First-principles data

With transition-state theory on ωB97M-V//r²SCAN+rVV10 (no better than guessing on published processes), we obtain for the initial uptake of B2H6 with no inhibitor on Si0.5Ge0.5(100)-(2×1), with one Cl on each dimer atom versus amorphous SiO2 with 4.1 OH per nm² (precursor pressure of 10 Pa) (remark: r2SCAN+rVV10 missed its lab check on sticking probabilities; first steps on ideal surfaces, not a film's selectivity; one patch of a glass that a learned potential made; the limits are for a further step that takes 1 s or no time; the slab has a lower form; this approach missed its lab check on selectivity; uptake on Cl-terminated SiGe may be too low) a log10[r_uptake(Cl-terminated SiGe)/r_uptake(SiO2)] at 400 °C (lower bound) of -12.4, a log10[r_uptake(Cl-terminated SiGe)/r_uptake(SiO2)] at 500 °C (lower bound) of -12.5, a log10[r_uptake(Cl-terminated SiGe)/r_uptake(SiO2)] at 600 °C (lower bound) of -12.6, a log10 relative uptake rate on Cl-terminated SiGe vs. SiO2 at 400 °C (upper limit) of -7.7, a log10 relative uptake rate on Cl-terminated SiGe vs. SiO2 at 500 °C (upper limit) of -6.6 and a log10 relative uptake rate on Cl-terminated SiGe vs. SiO2 at 600 °C (upper limit) of -5.8.